Computed values

We ran r2SCAN+rVV10 on r2SCAN geometries on In_i in amorphous LaAlO3 (charge state +3, averaged over cells) (remark: not checked against measurements; a learned potential made the glass; a lower path may be missing) and found that its barrier to diffuse 10 Å from its lowest-energy site is 3.45 eV.
When the nearest metal to an H on metal at an O vacancy holding one H (charge -1; with two electrons trapped on metals) in amorphous indium gallium zinc oxide with an atomic ratio of In:Ga:Zn = 2:1:1 is calculated with LAK ΔSCF on r2SCAN geometries (remark: not checked against measurements; a learned potential made the glass; without the cell's charged background, about 0.2 eV higher per unit of positive charge; most sites may ionize in a larger cell; some sites include a lasting rearrangement of the glass; most sites are probably less stable than at charge +1), the mean shift in In 3d core-electron binding energy (ΔCEBE) across 10 sites where the atom is indium, measured from that element's average in the defect-free film is -0.13 eV, the lowest In 3d chemical shift from the mean indium binding energy in the defect-free film (10 sites where the atom is indium) is -0.58 eV, the maximum ΔEB(In 3d) over 10 In-occupied sites, referenced to the mean for In in the defect-free film is 0.15 eV, the average In 3d BE shift for the 6 sites with 4 O and 1 H nearest neighbors (vs. the In mean in the defect-free film) is -0.03 eV, the average In 3d BE shift for the 4 sites with 5 O and 1 H nearest neighbors (vs. the In mean in the defect-free film) is -0.29 eV and the mean shift in Zn 2p core-electron binding energy (ΔCEBE) across 13 sites where the atom is zinc, measured from that element's average in the defect-free film is -0.01 eV.